First-principles data

Within DFT (PBEsol), a (110)-oriented surface of V2Ni3 (Cmcm) (8.3 Å thick) is found to have a surface energy γ of 2.82 J/m^2.

Within HSE06 hybrid DFT, a (100)-oriented surface of MgIrP (Pnma) (6.4 Å thick) (remark: doubtful: it includes the strain energy of another functional's geometry) is found to have a surface energy γ of 1.26 J/m^2.

Within r2SCAN+rVV10, a (101)-oriented surface of Cr2CoB2 (P4/mbm) (7.8 Å thick) (remark: doubtful: it includes the strain energy of another functional's geometry) is found to have a surface energy γ of 3.68 J/m^2.

Within DFT (PBEsol), a (010)-oriented surface of PbHfO3 (P21/m) (5.1 Å thick) is found to have a surface energy γ of 0.95 J/m^2.

Within r2SCAN meta-GGA, a (001)-oriented surface of GaAl2PAs2 (Immm) (17.0 Å thick) is found to have a surface energy γ of 0.70 J/m^2.

A (11-20)-oriented surface of KBrF6 (R-3m) (3.8 Å thick) was studied in optPBE-vdW (remark: doubtful: it includes the strain energy of another functional's geometry), where its surface energy γ equals 0.20 J/m^2.

Within r2SCAN meta-GGA, a (110)-oriented surface of La8PtAu2 (C2/m) (15.0 Å thick) is found to have a surface energy γ of 0.85 J/m^2.

The (001) surface of YAuSi (Pnma) (3.9 Å film) was studied in DFT (PBEsol), where its surface energy γ equals 1.55 J/m^2.